Computed values

With r²SCAN+rVV10, we obtain for monoclinic NbKrF7 [P21/c] a calculated electronic band gap of 3.89 eV.
With r²SCAN+U+rVV10, we obtain for triclinic Cu5O5N(001) [P-1] a γ_surf of 1.05 J/m².
Calculations on the (20-23) surface of Ta2Co3Ga [P63/mmc] with r2SCAN yield a γ_surf of 2.72 J/m².
With r2SCAN, we obtain for orthorhombic ZnBeO2 [Pca21] a net spin moment of 0.00 μ_B/atom.
With r2SCAN, we obtain for cubic Sc7Ge2S6 [Fm-3m] an enthalpy of formation of -1.89 eV per atom.
Calculations on tetragonal Ga4AlN5 [I-4m2] with r²SCAN+rVV10 yield a modulus of rigidity of 116 GPa and a tensile modulus of 291 GPa.
Calculations on orthorhombic Ti2RuO6 [Cmmm] with r2SCAN yield a net spin moment of 0.00 μ_B/atom.
With r2SCAN, we obtain for tetragonal RhCu2Be3(103) [P4/mmm] a γ_surf of 2.06 J/m².
Calculations on monoclinic Co2SeS3 [Pm] with r2SCAN yield a modulus of rigidity of 56 GPa and a tensile modulus of 145 GPa.
With r2SCAN, we obtain for cubic Ag3TaS4 [P-43m] a bulk modulus B_0 of 55 GPa.
Calculations on tetragonal Zr3Ag2Zn2 [I4/mmm] with r2SCAN yield an enthalpy of formation of -0.20 eV per atom.
With r²SCAN+rVV10, we obtain for rhombohedral Ag3InF6 [R-3] a splitting between the lowest and next conduction bands at the conduction band minimum of 2.64 eV, a minimum VB1–VB2 splitting over states near the VBM of 0.00 eV, a minimum eigenvalue of the hole effective-mass tensor of 16.35 m₀, an effective hole mass m_h* along the direction of largest mass of 34.85 m₀, an energy separation between the VBM and the opposite-spin valence band edge of 0.00 eV and a VB1–VB2 splitting at the VBM of 0.06 eV.